Q: What does r²SCAN+rVV10 give for CsHfHTe2 in P21/m?
A: The volume is 31.5 Å³/atom.

Task: estimate the r²SCAN+rVV10 result for Cs6O2Te in P31m.
Answer: volume 41.1 Å³/atom

Q: What does r²SCAN+U+rVV10 give for MnGaICl4 in C2/m?
A: The volume is 30.3 Å³/atom.

Q: What does r2SCAN give for MnPt12Zn3 in P4/mmm?
A: The volume is 14.8 Å³/atom.

Task: estimate the r²SCAN+rVV10 result for CsK3Na2Bi2 in P3m1.
Answer: volume 41.0 Å³/atom

Q: What does r²SCAN+rVV10 give for CsKSiSeS2 in C2/m?
A: The volume is 30.6 Å³/atom.

Task: estimate the r²SCAN+rVV10 result for BaSn2I6 in R-3m.
Answer: volume 44.0 Å³/atom

Task: estimate the r²SCAN+rVV10 result for K2LaInI6 in R3.
Answer: volume 47.2 Å³/atom

Q: What does r²SCAN+U give for ZnV3O7 in Pnma?
A: The volume is 12.2 Å³/atom.

Task: estimate the r2SCAN result for Nb2MnB2 in Immm.
Answer: volume 11.6 Å³/atom

Task: estimate the r2SCAN result for Sr2Ag6InGa in C2/m.
Answer: volume 24.7 Å³/atom

Q: What does r2SCAN give for Ac6SbO12 in R-3?
A: The volume is 17.8 Å³/atom.